Simulation summary

Task: estimate the LDA result for GeInS3 (space group P-31m) (remark: without LO-TO splitting).
Answer: highest phonon wavenumber at q = 0 (without LO–TO splitting) 382 cm-1

Q: What does GGA-PBEsol give for BiF6Li (space group P312) (remark: without LO-TO splitting)?
A: The highest phonon wavenumber at q = 0 (without LO–TO splitting) is 536 cm-1.

Q: What does PET-OMAD-S (machine-learned potential) give for Ag2ScZn (space group Fm-3m) (remark: without LO-TO splitting)?
A: The highest phonon wavenumber at q = 0 (without LO–TO splitting) is 223 cm-1.

Task: estimate the r²SCAN result for ordered Hg0.375Zn0.625S (space group P3m1) (remark: without LO-TO splitting).
Answer: highest phonon wavenumber at q = 0 (without LO–TO splitting) 339 cm-1

Task: estimate the SevenNet-0 (machine-learned potential) result for ZrRuFeGe (space group F-43m) (remark: without LO-TO splitting).
Answer: highest phonon wavenumber at q = 0 (without LO–TO splitting) 187 cm-1

Q: What does r²SCAN give for B2Ga2P3Sb (space group R3m) (using the Al2B2P3Sb cell parameters) (remark: without LO-TO splitting)?
A: The highest phonon wavenumber at q = 0 (without LO–TO splitting) is 738 cm-1.

Q: What does Stillinger-Weber (force field) give for Cd4HgSeTe4 (space group R3m) ((0001) biaxial strain, ε∥ = +1.5%, ε⊥ = 0) (remark: without LO-TO splitting)?
A: The highest phonon wavenumber at q = 0 (without LO–TO splitting) is 227 cm-1.

Task: estimate the GGA-PBEsol result for InMg7 (space group Fm-3m) (remark: without LO-TO splitting).
Answer: highest phonon wavenumber at q = 0 (without LO–TO splitting) 255 cm-1